r2SCAN+U predicts that the magnesium cobalt fluoride MgCoF5 (P2_1/c, monoclinic) has an average partial charge on magnesium by Bader partitioning of 1.81 e, an average partial charge on cobalt by Bader partitioning of 2.03 e and an average partial charge on fluorine by Bader partitioning of -0.77 e.

DFT (r2SCAN) gives intermetallic V2PdPt (P4/mmm, tetragonal) an average partial charge on vanadium by Bader partitioning of 1.04 e, an average partial charge on palladium by Bader partitioning of -0.77 e and an average partial charge on platinum by Bader partitioning of -1.32 e.

DFT (r2SCAN) predicts that the cerium palladium silicide Ce2PdSi3 (P6/mmm, hexagonal) has an average partial charge on cerium by Bader partitioning of 1.50 e, an average partial charge on palladium by Bader partitioning of -1.17 e and an average partial charge on silicon by Bader partitioning of -0.61 e.

DFT (r2SCAN) predicts that Sc5Mg2Rh2Pd (P4/mbm) has an average partial charge on scandium by Bader partitioning of 1.37 e, an average partial charge on magnesium by Bader partitioning of 0.63 e, an average partial charge on rhodium by Bader partitioning of -2.94 e and an average partial charge on palladium by Bader partitioning of -2.24 e.

DFT (r2SCAN) gives the lutetium nickel phosphide Lu2Ni12P7 (P-6, hexagonal) an average partial charge on lutetium by Bader partitioning of 1.70 e, an average partial charge on nickel by Bader partitioning of 0.10 e and an average partial charge on phosphorus by Bader partitioning of -0.66 e.

DFT (r2SCAN) predicts that intermetallic HfTaW14 (Cmmm, orthorhombic) has an average partial charge on hafnium by Bader partitioning of 1.27 e, an average partial charge on tantalum by Bader partitioning of 0.74 e and an average partial charge on tungsten by Bader partitioning of -0.14 e.

r2SCAN+rVV10 gives LuBi3O4Cl4 (Amm2, orthorhombic) an average partial charge on lutetium by Bader partitioning of 2.21 e, an average partial charge on bismuth by Bader partitioning of 1.94 e, an average partial charge on oxygen by Bader partitioning of -1.28 e and an average partial charge on chlorine by Bader partitioning of -0.73 e.

DFT (r2SCAN) predicts that Ti4SnC2Te (P-6m2, hexagonal) has an average partial charge on titanium by Bader partitioning of 1.51 e, an average partial charge on tin by Bader partitioning of -0.87 e, an average partial charge on carbon by Bader partitioning of -2.11 e and an average partial charge on tellurium by Bader partitioning of -0.96 e.